aqueous-phase scission of the gallium–antimony bond in GaCl2(H2O)-SbH2 (a molecular model for GaSb) by HBr, reactants plus 3 explicit H2O, preformed etchant complex conc. 1 M, incoming group attaches to the metal first | ωB97M-V/C-PCM//B3LYP-D4 (remark: this method missed its lab check; a structure keeps a stray imaginary mode; includes the metal's uptake of water; the metal may hold too few waters) | relative Gibbs energy of the pre-reactive complex (25 °C, separated reactants as zero) 10.9 kJ mol⁻¹
aqueous cleavage of the Si-Si bond of Si(OH)3-SiH2BH3⁻ (a cluster model of boron-doped silicon) by HF, 3 extra explicit H2O, [etchant] = 1 M, associative pathway | ωB97M-V/C-PCM//B3LYP-D4 (remark: this method missed its lab check) | activation free energy at 25 °C (largest rise from the reactants or any earlier minimum) 178.7 kJ mol⁻¹ | log10 of the Eyring rate constant per bond (s⁻¹) at 25 °C and 1 M etchant -18.5